Calculated properties

Formula  Case  Theory  Remark  Thermochemical threshold at 0 K [eV]
electron-impact ion-pair formation from gas-phase InF(OH)2 yielding InF(OH)⁺ and OH⁻  -  r2SCAN-D4//ωB97X-D3(BJ)  not checked against measurements  10.11
F⁻ + InF(OH)⁺ ion-pair channel of gas-phase InF2(OH) under electron impact  -  ωB97M-V//ωB97X-D3(BJ)  not checked against measurements  9.44
gas-phase dissociative electron attachment e⁻ + SnH2(NMe2) → SnH(NMe2)⁻ + H  -  B2GP-PLYP-D3(BJ)//ωB97X-D3(BJ)  not checked against measurements  0.82
gas-phase NH2⁺ formation via e⁻ + SiH(NH2)3 → SiH(NH2)2 + NH2⁺ + 2e⁻  -  PBE0-D3(BJ)//ωB97X-D3(BJ)  not checked against measurements  15.62
gas-phase dissociative electron attachment e⁻ + SiI(NMe2)3 → SiI(NMe2)2⁻ + NMe2  -  PBE0-D3(BJ)//ωB97X-D3(BJ)  not checked against measurements  2.03
the gas-phase ion-pair formation e⁻ + BaO → Ba⁺ + O⁻ + e⁻  -  CCSD(T)//ωB97X-D3(BJ)  not checked against measurements  9.35
gas-phase dissociative ionization e⁻ + MgH(NHMe) → Mg(NHMe)⁺ + H + 2 e⁻  -  CCSD(T)//ωB97X-D3(BJ)  not checked against measurements  9.98
fragmentation of gaseous Ag(PF3) into Ag⁻ and PF3 upon electron attachment  -  CCSD(T)//ωB97X-D3(BJ)  not checked against measurements  -1.23
the gas-phase dissociative ionization e⁻ + AlH2(SiH3) → AlH(SiH3) + H⁺ + 2 e⁻  -  r2SCAN-D4//ωB97X-D3(BJ)  not checked against measurements  16.93
gas-phase dissociative electron attachment e⁻ + Si(NHtBu)2 → Si(NHtBu)⁻ + NHtBu  -  ωB97M-V//ωB97X-D3(BJ)  not checked against measurements; a ground state's spin is unsure  4.05
BO⁻ + H dissociation channel of electron attachment to an isolated B(O)H molecule  -  ωB97M-V//ωB97X-D3(BJ)  not checked against measurements  2.19
gas-phase dissociative electron attachment e⁻ + HfCp2(OMe) → HfCp2⁻ + OCH3  -  r2SCAN-D4//ωB97X-D3(BJ)  not checked against measurements  4.50
the gas-phase dissociative electron attachment e⁻ + Zn(CH2tBu)Cl → Zn(CH2tBu)⁻ + Cl  -  PBE0-D3(BJ)//ωB97X-D3(BJ)  not checked against measurements  3.84
O⁻ + RuOI⁺ ion-pair channel of gas-phase RuO2I under electron impact  -  r2SCAN-D4//ωB97X-D3(BJ)  not checked against measurements; a ground state's spin is unsure  12.79
gas-phase dissociative ionization e⁻ + BCl2(OEt) → BCl(OEt)⁺ + Cl + 2 e⁻  -  ωB97M-V//ωB97X-D3(BJ)  not checked against measurements  11.51
the gas-phase ion-pair formation e⁻ + Fe(iPr-amd) → Fe⁻ + iPr-amd⁺ (rearranged) + e⁻  iPr-amd: N,N'-diisopropylacetamidinato  B2GP-PLYP-D3(BJ)//ωB97X-D3(BJ)  not checked against measurements; a ground state's spin is unsure  8.22
gas-phase dissociative ionization e⁻ + HfBr(NMe2)3 → HfBr(NMe2)2⁺ + NMe2 + 2 e⁻  -  r2SCAN-D4//ωB97X-D3(BJ)  not checked against measurements  9.96
CrO2⁻ + O dissociation channel of electron attachment to an isolated CrO3 molecule  -  B2GP-PLYP-D3(BJ)//ωB97X-D3(BJ)  not checked against measurements; the double hybrid and the other functionals disagree  3.67
gas-phase ion-pair formation e⁻ + As(NMe2) → As⁻ + NMe2⁺ + e⁻  -  PBE0-D3(BJ)//ωB97X-D3(BJ)  not checked against measurements; a ground state's spin is unsure; the ion is taken intact, though it has a lower isomer  10.10
reaction NHBr2(g) + e⁻ → NHBr⁺(g) + Br(g) + 2e⁻  -  PBE0-D3(BJ)//ωB97X-D3(BJ)  not checked against measurements; a ground state's spin is unsure  11.70
AlBr + F⁺ + 2e⁻ channel in the electron ionization of gas-phase AlFBr  -  r2SCAN-D4//ωB97X-D3(BJ)  not checked against measurements  22.44
the gas-phase dissociative ionization e⁻ + HfCl3(OEt) → HfCl3 + OEt⁺ (rearranged) + 2 e⁻  -  ωB97M-V//ωB97X-D3(BJ)  not checked against measurements  11.62
gas-phase ion-pair formation e⁻ + Rh(MeCp)(C2H4) → Rh(C2H4)⁺ + MeCp⁻ + e⁻  -  PBE0-D3(BJ)//ωB97X-D3(BJ)  not checked against measurements  8.69
the gas-phase dissociative electron attachment e⁻ + HfCl2(OH) → HfCl(OH)⁻ + Cl  -  r2SCAN-D4//ωB97X-D3(BJ)  not checked against measurements  4.66